Calculated properties

TiSi2 thermal ALD with sequential TiCl4 and SiH3N(CH3)2 pulses on Si-terminated C54-type TiSi2(111), doses: 10 Pa for 2 s then 100 Pa for 10 s, with 5 s purges | a mean-field microkinetic model on optB88-vdW//rev-vdW-DF2 (worse than guessing on published processes) (remark: this model missed its lab check; some by-products' volatility is assumed; saturation is unsure, as dense layers rebuild the surface; no growth of TiSi2, with solid SiC favoured; that may be false, as this functional puts deposition too far uphill) | net Si growth per cycle (100 °C): 0.00 atoms/nm² | net Ti growth per cycle (100 °C): 0.00 atoms/nm² | net Si growth per cycle (200 °C): 0.00 atoms/nm² | net Ti growth per cycle (200 °C): 0.00 atoms/nm²
thermally activated (plasma-free) ALD of TaSi2 on TaSi2(10-12) with Si termination, exposures in the order TaF5, SiCl4, H2, doses: 10 Pa for 2 s then 100 Pa for 10 s then 100 Pa for 10 s, with 5 s purges | a mean-field microkinetic model on optB88-vdW//rev-vdW-DF2 (worse than guessing on published processes) (remark: this model missed its lab check; some by-products' volatility is assumed; no growth of TaSi2; that may be false, as this functional puts deposition too far uphill; not yet steady) | net Si growth per cycle (100 °C): -0.018 atoms/nm² | net Ta growth per cycle (100 °C): 0.010 atoms/nm² | net Si growth per cycle (200 °C): 0.00 atoms/nm² | net Ta growth per cycle (200 °C): 0.0077 atoms/nm²
W(CO)6/SiH2Cl2 thermal ALD of WSi2 (W(CO)6 dosed first) on Si-terminated t-WSi2(112) (t = tetragonal), doses: 10 Pa for 2 s then 100 Pa for 10 s, with 5 s purges | a mean-field microkinetic model on rev-vdW-DF2 (worse than guessing on published processes) (remark: this model missed its lab check; growth from the precursor alone may be false; the model has no sink for the precursor's carbon, so any that stays limits growth; no growth of WSi2, with solid SiC favoured; that may be false, as this functional puts deposition too far uphill; not yet steady) | net Si growth per cycle (200 °C): 0.023 atoms/nm² | net W growth per cycle (200 °C): 0.012 atoms/nm²